First-principles data

Compound & Space group & System & Functional & Remark & Highest zone-center phonon [cm⁻¹] \\
\hline
cubic MgHfPd2 & Fm-3m, #225 & (111) in-plane biaxial strain of +1% & DFT (PBEsol) & without LO-TO splitting & 272 \\